First-principles data

Calculations on a (0 1 0) slab of NbTa₂AsP₂ (space group Amm2) (14.9 Å film) with MACE-MPA-0 (machine-learned potential) yield a surface energy σ of 2.2 J m⁻².
Calculations on a (1 1 0) slab of NiPt₅Co₄ (space group P4/mmm) (7.5 Å film) with DFT-HSE06 (remark: doubtful: it includes the strain energy of another functional's geometry) yield a surface energy σ of 1.8 J m⁻².
With DFT-PBEsol, we obtain for a (101̄0) slab of Ti₆N₂O (space group P3̄1m) (13.4 Å film) a surface energy σ of 2.8 J m⁻².
With DFT (LDA), we obtain for a (1 1 0) slab of ordered Rb₀.₅K₀.₅Cl (space group Fm3̄m) (10.8 Å film) (remark: doubtful: it includes the strain energy of another functional's geometry) a surface energy σ of 0.3 J m⁻².
With SevenNet-0 (machine-learned potential), we obtain for a (112̄0) slab of Pt₃Co (space group R3̄m) (5.4 Å film) a surface energy σ of 2.0 J m⁻².
Calculations on a (1 0 0) slab of MoNb₆ (space group C2/m) (15.3 Å film) with SOGGA (remark: doubtful: it includes the strain energy of another functional's geometry) yield a surface energy σ of 2.7 J m⁻².
Calculations on a (101̄1) slab of Au₃Pt₂ (space group R3̄m) (9.8 Å film) with DFT-HSE06 (remark: doubtful: it includes the strain energy of another functional's geometry) yield a surface energy σ of 1.3 J m⁻².
With DFT-HSE06, we obtain for the (010) surface of La5YSb6 (space group C2/m) (6.8 Å film) (remark: doubtful: it includes the strain energy of another functional's geometry) a surface energy σ of 1.1 J m⁻².
Calculations on a (1 0 0) slab of orthorhombic RuB₂ (4.3 Å film) with MACE-MPA-0 (machine-learned potential) yield a surface energy σ of 2.4 J m⁻².
With r²SCAN+D4, we obtain for the (110) surface of Ga2Si2O7 (space group C2/m) (14.5 Å film) a surface energy σ of 0.8 J m⁻².
With DFT-PBEsol, we obtain for the (010) surface of Ge3Se4 (space group C2/m) (5.6 Å film) a surface energy σ of 0.5 J m⁻².
With DFT-r2SCAN, we obtain for a (1 1 0) slab of Sn₂Au₃Sb (space group C2/c) (13.1 Å film) a surface energy σ of 0.7 J m⁻².
Calculations on a (1 1 0) slab of ordered W₁.₅Mo₀.₅Cr (space group P4/mmm) (8.6 Å film) with r²SCAN+rVV10 yield a surface energy σ of 3.7 J m⁻².
With MACE-MPA-0+D3(BJ) (machine-learned potential), we obtain for the (100) surface of BiPO4 (space group Cmcm) (10.5 Å film) a surface energy σ of 0.6 J m⁻².
With DFT-PBEsol, we obtain for a (0 1 0) slab of HgCd₅O₆ (space group C2/m) (15.0 Å film) a surface energy σ of 1.4 J m⁻².
With r²SCAN+SOC, we obtain for a (1 0 0) slab of Ir₂Mo (space group Pnma) (7.1 Å film) (remark: doubtful: it includes the strain energy of another functional's geometry) a surface energy σ of 3.1 J m⁻².
Calculations on a (0 1 0) slab of NiRhY₃ (space group P2₁/m) (5.9 Å film) with DFT-r2SCAN yield a surface energy σ of 1.2 J m⁻².
With DFT (LDA), we obtain for the (100) surface of SrPd2GaSi (space group P4/nmm) (4.3 Å film) (remark: doubtful: it includes the strain energy of another functional's geometry) a surface energy σ of 1.1 J m⁻².
With DFT-PBEsol, we obtain for a (1 1 0) slab of AgAu₃Sc₂ (space group P4mm) (12.4 Å film) a surface energy σ of 1.3 J m⁻².
In experiments on SiC (phase not stated), the mean surface energy is 2.8 J/m² (ceramic). With DFT (LDA), we obtain for a (0 1 0) slab of SiC (space group Amm2) (15.7 Å film) (remark: doubtful: it includes the strain energy of another functional's geometry) a surface energy σ of 2.5 J m⁻².
With optB88-vdW, we obtain for a (101̄1) slab of Sn₄SbP₂ (space group R3̄m) (10.5 Å film) (remark: doubtful: it includes the strain energy of another functional's geometry) a surface energy σ of 0.6 J m⁻².
Calculations on a (0 1 0) slab of ZrYSe₃ (space group P2₁/m) (5.7 Å film) with r²SCAN+SOC yield a surface energy σ of 0.8 J m⁻².
With DFT-HSE06, we obtain for a (0 0 1) slab of TaTiO₄ (space group P2/c) (7.5 Å film) (remark: doubtful: it includes the strain energy of another functional's geometry) a surface energy σ of 1.5 J m⁻².
With DFT (LDA), we obtain for a (1 1 0) slab of AlFeRuTi (space group F4̄3m) (4.2 Å film) (remark: doubtful: it includes the strain energy of another functional's geometry) a surface energy σ of 2.8 J m⁻².